First-principles data

* Al1 Sc1 (space group Pm-3m), hydrogen hopping between interstitial positions, no tunneling: RPBE + harmonic transition-state theory on rescaled r²SCAN geometries and vibrations (remark: not checked against measurements) base-10 logarithm of the diffusivity D (m²/s) at 100 °C -9.5, base-10 logarithm of the diffusivity D (m²/s) at 400 °C -8.0, base-10 logarithm of the diffusivity D (m²/s) at 800 °C -7.3, apparent activation energy of the diffusion coefficient at 400 °C 0.25 eV, log₁₀[D₀/(m² s⁻¹)] at 400 °C -6.1
* Al3 Ni2 (space group P-3m1), carbon hopping between interstitial positions, in the slowest direction, along [001]: PBEsol + harmonic transition-state theory on rescaled r²SCAN geometries and vibrations (remark: not checked against measurements) base-10 logarithm of the diffusivity D (m²/s) at 100 °C -17.1, base-10 logarithm of the diffusivity D (m²/s) at 400 °C -12.2, base-10 logarithm of the diffusivity D (m²/s) at 800 °C -9.9, apparent activation energy of the diffusion coefficient at 400 °C 0.82 eV, log₁₀[D₀/(m² s⁻¹)] at 400 °C -6.0
* additional O atom in a-WSi2, mean over cells, no tunneling: PBEsol + harmonic transition-state theory on rescaled r²SCAN geometries and vibrations (remark: not checked against measurements; the glass itself settled at a site, which makes this unsure; for H in metallic glasses such barriers are mostly above the measured ones; a learned potential made the glass; may be off by several orders of magnitude) decimal logarithm of diffusivity D in m²·s⁻¹ at T = 25 °C -45.1, decimal logarithm of diffusivity D in m²·s⁻¹ at T = 100 °C -37.4, decimal logarithm of diffusivity D in m²·s⁻¹ at T = 400 °C -23.7
* Al1 N1 Ti2 (space group P6_3/mmc), hydrogen hopping between interstitial positions, no tunneling, in the fastest direction, within the (001) plane: r²SCAN+rVV10 + harmonic transition-state theory on rescaled r²SCAN geometries and vibrations (remark: not checked against measurements) base-10 logarithm of the diffusivity D (m²/s) at 100 °C -12.4, base-10 logarithm of the diffusivity D (m²/s) at 400 °C -9.7, base-10 logarithm of the diffusivity D (m²/s) at 800 °C -8.5, apparent activation energy of the diffusion coefficient at 400 °C 0.44 eV, log₁₀[D₀/(m² s⁻¹)] at 400 °C -6.4
* NiSi (nickel monosilicide) (space group Pnma), phosphorus hopping between interstitial positions, at rest P takes a site of Ni and pushes that atom out, in the fastest direction, along [010]: r²SCAN + harmonic transition-state theory (remark: not checked against measurements; one saddle of the network is mostly a move of host atoms, with an assumed prefactor; most of the impurity would be trapped at vacancies, so a measured diffusivity would be lower; reaching this path from the most stable site may cost more) base-10 logarithm of the diffusivity D (m²/s) at 100 °C -28.7, base-10 logarithm of the diffusivity D (m²/s) at 400 °C -19.0, base-10 logarithm of the diffusivity D (m²/s) at 800 °C -14.4, apparent activation energy of the diffusion coefficient at 400 °C 1.63 eV, log₁₀[D₀/(m² s⁻¹)] at 400 °C -6.7
* Ti2N (space group P42/mnm), H migration by the interstitial mechanism, no tunneling, in the slowest direction, within the (001) plane: RPBE + harmonic transition-state theory on rescaled r²SCAN geometries and vibrations (remark: not checked against measurements; rough, as the barrier is comparable to kT) base-10 logarithm of the diffusivity D (m²/s) at 100 °C -19.2, base-10 logarithm of the diffusivity D (m²/s) at 400 °C -13.6, base-10 logarithm of the diffusivity D (m²/s) at 800 °C -11.0, apparent activation energy of the diffusion coefficient at 400 °C 0.92 eV, log₁₀[D₀/(m² s⁻¹)] at 400 °C -6.7
* TiB2 (titanium diboride) (space group P6/mmm), hydrogen hopping between interstitial positions, no tunneling, in the slowest direction, along [001]: RPBE + harmonic transition-state theory on rescaled r²SCAN geometries and vibrations (remark: not checked against measurements) base-10 logarithm of the diffusivity D (m²/s) at 100 °C -26.3, base-10 logarithm of the diffusivity D (m²/s) at 400 °C -17.2, base-10 logarithm of the diffusivity D (m²/s) at 800 °C -12.9, apparent activation energy of the diffusion coefficient at 400 °C 1.51 eV, log₁₀[D₀/(m² s⁻¹)] at 400 °C -5.8
* Cu (space group Fm-3m), P migration by the interstitial mechanism: PBEsol + harmonic transition-state theory on rescaled r²SCAN geometries and vibrations (remark: not checked against measurements; most of the impurity would be trapped at vacancies, so a measured diffusivity would be lower) base-10 logarithm of the diffusivity D (m²/s) at 100 °C -15.5, base-10 logarithm of the diffusivity D (m²/s) at 400 °C -11.7, base-10 logarithm of the diffusivity D (m²/s) at 800 °C -10.0, apparent activation energy of the diffusion coefficient at 400 °C 0.62 eV, log₁₀[D₀/(m² s⁻¹)] at 400 °C -7.0
* TaN (tantalum nitride) (space group P-6m2), carbon hopping between interstitial positions, at rest C takes a site of N and pushes that atom out, in the fastest direction, within the (001) plane: RPBE + harmonic transition-state theory on rescaled r²SCAN geometries and vibrations (remark: not checked against measurements; a lower path may have been missed; most of the impurity would be trapped at vacancies, so a measured diffusivity would be lower) base-10 logarithm of the diffusivity D (m²/s) at 100 °C -39.7, base-10 logarithm of the diffusivity D (m²/s) at 400 °C -25.0, base-10 logarithm of the diffusivity D (m²/s) at 800 °C -18.1, apparent activation energy of the diffusion coefficient at 400 °C 2.45 eV, log₁₀[D₀/(m² s⁻¹)] at 400 °C -6.6
* Pd (palladium) (space group Fm-3m), nitrogen hopping between interstitial positions: PBEsol + harmonic transition-state theory on rescaled r²SCAN geometries and vibrations (remark: the same calculation in r2SCAN missed its lab check on diffusivities; run without spin, though r2SCAN would give the crystal moments) base-10 logarithm of the diffusivity D (m²/s) at 100 °C -21.2, base-10 logarithm of the diffusivity D (m²/s) at 400 °C -14.6, base-10 logarithm of the diffusivity D (m²/s) at 800 °C -11.6, apparent activation energy of the diffusion coefficient at 400 °C 1.09 eV, log₁₀[D₀/(m² s⁻¹)] at 400 °C -6.4
* Ru (ruthenium) (space group P6_3/mmc), nitrogen hopping between interstitial positions, in the slowest direction, within the (001) plane: r²SCAN+rVV10 + harmonic transition-state theory on rescaled r²SCAN geometries and vibrations (remark: the same calculation in r2SCAN missed its lab check on diffusivities) base-10 logarithm of the diffusivity D (m²/s) at 100 °C -23.2, base-10 logarithm of the diffusivity D (m²/s) at 400 °C -15.6, base-10 logarithm of the diffusivity D (m²/s) at 800 °C -12.2, apparent activation energy of the diffusion coefficient at 400 °C 1.25 eV, log₁₀[D₀/(m² s⁻¹)] at 400 °C -6.3
* NiAl (nickel monoaluminide) (space group Pm-3m), boron hopping between interstitial positions: RPBE + harmonic transition-state theory on rescaled r²SCAN geometries and vibrations (remark: not checked against measurements; one hop wasn't confirmed by a DFT saddle, so a barrier may be higher; a lower path may have been missed; most of the impurity would be trapped at vacancies, so a measured diffusivity would be lower) base-10 logarithm of the diffusivity D (m²/s) at 100 °C -9.6, base-10 logarithm of the diffusivity D (m²/s) at 400 °C -8.5, base-10 logarithm of the diffusivity D (m²/s) at 800 °C -8.1, apparent activation energy of the diffusion coefficient at 400 °C 0.17 eV, log₁₀[D₀/(m² s⁻¹)] at 400 °C -7.3